Calculated properties

With DFT-PBEsol, we obtain for Se₅TaV [I4mm] (at 2 GPa) a relative change in volume ΔV/V_0 of -4.287 %.

With DFT-PBE, we obtain for CdS [P6₃mc] (at 0.5 GPa) a relative change in volume ΔV/V_0 of -0.933 %.

With DFT-PBE, we obtain for BaC₂MgO₆ [R3̄c] (at 12 GPa) a relative change in volume ΔV/V_0 of -13.21 %.

With DFT-PBE, we obtain for Cd4S3Se [P3m1] (at 8 GPa) a relative change in volume ΔV/V_0 of -11.30 %.

With DFT-PBE, we obtain for MgS₂SeZn₂ [P3m1] (at 4 GPa) a relative change in volume ΔV/V_0 of -5.696 %.

With DFT-r2SCAN, we obtain for O₃RuTi [R3c] (at 5 GPa) a relative change in volume ΔV/V_0 of -2.024 %.

Calculations on AlB₃Ga₂N₆ [R3] (at 3 GPa) with rev-vdW-DF2 yield a relative change in volume ΔV/V_0 of -7.564 %.

With PBE+D3(BJ), we obtain for AsIn₂P₂Sc [P6̄m2] (at 4.5 GPa) a relative change in volume ΔV/V_0 of -9.787 %.

Calculations on S₃W [P6/mmm] (at 2 GPa) with DFT-PBEsol yield a relative change in volume ΔV/V_0 of -2.470 %.

With DFT-PBE, we obtain for K₅NaSe₃ [P6̄2m] (at 6 GPa) a relative change in volume ΔV/V_0 of -25.92 %.

With DFT-r2SCAN, we obtain for CN₂NbW₂ [P3m1] (at 2 GPa) a relative change in volume ΔV/V_0 of -0.791 %.

With PBE+D3(BJ), we obtain for S₃SeSnZr [P3m1] (at 3 GPa) a relative change in volume ΔV/V_0 of -6.732 %.

With DFT-PBEsol, we obtain for hcp Tc [P63/mmc] (at 20 GPa) a relative change in volume ΔV/V_0 of -5.247 %.

With DFT-PBE, we obtain for Hg₃S₂Se [P3m1] (at 4 GPa) a relative change in volume ΔV/V_0 of -6.856 %.

Calculations on MgSnSSe [P-6m2] (at 1.5 GPa) with rev-vdW-DF2 yield a relative change in volume ΔV/V_0 of -6.869 %.

Calculations on BInN₂ [R32] (at 8 GPa) with rev-vdW-DF2 yield a relative change in volume ΔV/V_0 of -10.73 %.

Calculations on Al₃NiPt [P3m1] (at 4 GPa) with DFT-r2SCAN yield a relative change in volume ΔV/V_0 of -2.433 %.

Calculations on CdPbTe₂ [P3m1] (at 2 GPa) with DFT (LDA) yield a relative change in volume ΔV/V_0 of -5.313 %.

Calculations on alpha-CuInSe₂ (at 4 GPa) with DFT-PBEsol yield a relative change in volume ΔV/V_0 of -5.399 %.

With DFT-PBEsol, we obtain for Ag₂Ba₂CSe [P6̄m2] (at 1.5 GPa) a relative change in volume ΔV/V_0 of -2.851 %.

Calculations on ReSTe [P-6m2] (at 2 GPa) with PBE+D3(BJ) yield a relative change in volume ΔV/V_0 of -3.592 %.

Calculations on MoS₄Ta [P6̄m2] (at 1.5 GPa) with PBE+D3(BJ) yield a relative change in volume ΔV/V_0 of -2.599 %.

With rev-vdW-DF2, we obtain for PtSe₆SnW [P3m1] (at 0.5 GPa) a relative change in volume ΔV/V_0 of -1.447 %.

With DFT-r2SCAN, we obtain for Se₃SrZr [P6₃/mmc] (at 0.5 GPa) a relative change in volume ΔV/V_0 of -1.181 %.